transition-state theory with Eckart tunneling on PBE0-D3(BJ)//ωB97X-D3(BJ) predicts that the oxidative addition of CH3CH2I at the Ir centre of Ir(Me-amd)(CO) in the gas phase to yield Ir(Me-amd)(C2H5)I(CO) (Me-amd: N,N'-dimethylacetamidinate) (remark: the same calculation in ωB97M-V missed its lab check on rates; overstated, as the saddle lies below the reactants; may be far slower at low pressure; backside and radical paths weren't searched) has a log10 rate constant (cm3 molecule-1 s-1, 100 °C, high-P limit) of -9.7, a log10 rate constant (cm3 molecule-1 s-1, 200 °C, high-P limit) of -9.8, a log10 rate constant (cm3 molecule-1 s-1, 300 °C, high-P limit) of -10.5 and a log10 rate constant (cm3 molecule-1 s-1, 400 °C, high-P limit) of -11.3.

r2SCAN+rVV10 predicts that a shorted capacitor of polar (Pca21) Hf0.5Zr0.5O2 (001) between Ta-ended TaN(111) electrodes (8 cation planes thick, ordered alloy, rock-salt TaN strained to fit the film, abrupt single-domain model, polarization counted from cubic fluorite, with 1/2 O added and 1/2 H added for each outermost cation at its top interface, polarized away from the top interface) (remark: not checked against measurements; an electrode reconstructed; an electrode reconstructed in the reference capacitor) has a change in electron barrier height at the top interface relative to the stoichiometric interface of -0.73 eV.

harmonic transition-state theory on rev-vdW-DF2 predicts that splitting of Zn(C2H5)2* into co-products Zn(C2H5)* and C2H5* on the (111) face of nickel (remark: this method missed its lab check on barriers; it probably has a faster way to split; no saddle, as the path falls straight to the products) has a 200 °C forward rate constant, log10(k/s⁻¹) of 11.6, a 300 °C forward rate constant, log10(k/s⁻¹) of 11.6, a 400 °C forward rate constant, log10(k/s⁻¹) of 11.7, a log10 of the reverse rate constant in s⁻¹ at 300 °C, per site at unit coverages of 3.7 and a log10 of the probability of reaction per surface impingement from the gas at 300 °C of 0.0.

LAK on r2SCAN geometries predicts that an O atom (bonded to 2 In and 1 Ga; 2.82 Å from the defect) at an O vacancy (charge 0; the missing O was bonded to 1 In and 2 Ga; nearest metals Ga at 1.6 Å, In at 1.7 Å, Ga at 2.2 Å, Zn at 2.9 Å and In at 3.1 Å) in amorphous In-Ga-Zn oxide (In:Ga:Zn = 2:3:1) (remark: such values missed their lab check; a learned potential made the glass) has a NQCC C_Q for ¹⁷O of 5.54 MHz.